1. Ba8Zn2In3 (P2/m): r²SCAN mean Bader charge (Ba) 0.90 e, mean Bader charge (Zn) -1.34 e, mean Bader charge (In) -1.50 e
2. Ni9FeHf2 (P4/mmm, no. 123): r²SCAN mean Bader charge (Hf) 1.59 e, mean Bader charge (Fe) 0.55 e, mean Bader charge (Ni) -0.42 e
3. HgLi4 (I4/m, no. 87): r²SCAN mean Bader charge (Li) 0.84 e, mean Bader charge (Hg) -3.37 e
4. Zr6RuSn2 (P-62m): r²SCAN mean Bader charge (Zr) 1.00 e, mean Bader charge (Ru) -2.48 e, mean Bader charge (Sn) -1.75 e
5. RuCs2Cl5F (I4mm, no. 107): r2SCAN+rVV10 mean Bader charge (Cs) 0.88 e, mean Bader charge (Ru) 1.58 e, mean Bader charge (Cl) -0.54 e, mean Bader charge (F) -0.62 e
6. NbI2Br2Cl (P-1, no. 2): r2SCAN+rVV10 mean Bader charge (Nb) 2.03 e, mean Bader charge (I) -0.32 e, mean Bader charge (Br) -0.42 e, mean Bader charge (Cl) -0.53 e
7. Pd6Mg5As (Cmmm, no. 65): r²SCAN mean Bader charge (Mg) 1.59 e, mean Bader charge (Pd) -1.28 e, mean Bader charge (As) -0.28 e
8. TlHgAs3S6 (P21/c): r²SCAN mean Bader charge (Tl) 0.68 e, mean Bader charge (Hg) 0.60 e, mean Bader charge (As) 0.85 e, mean Bader charge (S) -0.64 e